When the (11-20) surface of ScAuIn intermetallic [No. 187] (4.7-Å-thick slab) is calculated with r²SCAN, the E_surf is 1.09 J/m^2.

When the (100) surface of CaBaAsF [No. 129] (9.4-Å-thick slab) is calculated with r²SCAN, the E_surf is 0.61 J/m^2.

We ran MACE-MPA-0 (machine-learned potential) on the (100) surface of LaYSbO2 [I4mm] (7.8 Å film) and found that its E_surf is 0.66 J/m^2.

We ran HSE06 on the (001) surface of MgSe2 [C2/m] (9.7 Å film) (remark: doubtful: it includes the strain energy of another functional's geometry) and found that its E_surf is 0.48 J/m^2.

When the (010) surface of copper nickel tin antimonide CuNi3Sn2Sb [No. 8] (9.9-Å-thick slab) is calculated with LDA (remark: doubtful: it includes the strain energy of another functional's geometry), the E_surf is 1.50 J/m^2.

When the (110) surface of TaPtAl intermetallic [No. 216] (6.4-Å-thick slab) is calculated with r²SCAN, the E_surf is 2.57 J/m^2.

When the (110) surface of LiNbOsSn intermetallic [No. 216] (11.1-Å-thick slab) is calculated with r²SCAN, the E_surf is 2.07 J/m^2.

When the (100) surface of CdAg2SiTe4 [No. 121] (6.3-Å-thick slab) is calculated with MACE-MPA-0+D3(BJ) (machine-learned potential), the E_surf is 0.42 J/m^2.